Calculated properties

We ran r2SCAN with spin–orbit coupling on Pt<sub>3</sub>NdB (P4mm, tetragonal) (remark: The undoped crystal's own electrons and holes change the coefficient by 10 μV/K or more up to 10²¹ per cm³ at 300 K, up to 10²¹ at 600 K and up to 10²¹ at 900 K, and the second set's often at heavier doping and lower temperature too. Those values, of which some even have their sign reversed, hang on the overlap, and on giving electrons and holes the same relaxation time. r2SCAN can close a real gap. In the DFT code and without spin-orbit coupling, HSE06 gives these bands no gap) and found that its intrinsic S at T = 300 K (DOS scattering model) is 3 uV/K, its intrinsic S at T = 600 K (DOS scattering model) is 8 uV/K and its intrinsic S at T = 900 K (DOS scattering model) is 10 uV/K.
When tantalum mononitride (I4<sub>1</sub>md, tetragonal) is calculated with r2SCAN with spin–orbit coupling (remark: The undoped crystal's own electrons and holes change the coefficient by 10 μV/K or more up to 10¹⁸ per cm³ at 600 K and up to 10¹⁹ at 900 K, and the second set's often at heavier doping and lower temperature too. Those values hang on the gap, and on giving electrons and holes the same relaxation time. r2SCAN usually makes a gap too narrow. HSE06 gives these bands a gap of 0.75 eV), the intrinsic S at T = 300 K (DOS scattering model) is 847 uV/K, the intrinsic S at T = 600 K (DOS scattering model) is 444 uV/K and the intrinsic S at T = 900 K (DOS scattering model) is 301 uV/K.
We ran HSE06 on HoP5 (P21/m) and found that its intrinsic S at T = 300 K (DOS scattering model) is -360 uV/K, its intrinsic S at T = 600 K (DOS scattering model) is -348 uV/K and its intrinsic S at T = 900 K (DOS scattering model) is -318 uV/K.
We ran r2SCAN with spin–orbit coupling on m-gallium(II) telluride and found that its intrinsic S at T = 600 K (DOS scattering model) is -289 uV/K and its intrinsic S at T = 900 K (DOS scattering model) is -41 uV/K.
We ran r2SCAN with spin–orbit coupling on CuBaAs (P-6m2, hexagonal) (remark: The undoped crystal's own electrons and holes change the coefficient by 10 μV/K or more up to 10¹⁸ per cm³ at 300 K, up to 10¹⁹ at 600 K and up to 10²⁰ at 900 K, and the second set's often at heavier doping and lower temperature too. Those values hang on the gap, and on giving electrons and holes the same relaxation time. r2SCAN usually makes a gap too narrow. HSE06 gives these bands a gap of 0.55 eV) and found that its intrinsic S at T = 300 K (DOS scattering model) is 220 uV/K, its intrinsic S at T = 600 K (DOS scattering model) is 142 uV/K and its intrinsic S at T = 900 K (DOS scattering model) is 117 uV/K.
We ran r2SCAN with spin–orbit coupling on Ag<sub>3</sub>LaSe<sub>3</sub> (R-3, rhombohedral) and found that its intrinsic S at T = 900 K (DOS scattering model) is -727 uV/K.
We ran r2SCAN with spin–orbit coupling on Ca4BiAsO (I4mm) and found that its intrinsic S at T = 600 K (DOS scattering model) is -227 uV/K and its intrinsic S at T = 900 K (DOS scattering model) is -169 uV/K.
When skutterudite CoAs3 (Im-3) is calculated with r2SCAN with spin–orbit coupling (remark: The undoped crystal's own electrons and holes change the coefficient by 10 μV/K or more up to 10¹⁹ per cm³ at 600 K and up to 10¹⁹ at 900 K, and the second set's often at heavier doping and lower temperature too. Those values hang on the gap, and on giving electrons and holes the same relaxation time. r2SCAN usually makes a gap too narrow. HSE06 gives these bands a gap of 0.58 eV), the intrinsic S at T = 300 K (DOS scattering model) is 187 uV/K, the intrinsic S at T = 600 K (DOS scattering model) is 79 uV/K and the intrinsic S at T = 900 K (DOS scattering model) is 56 uV/K.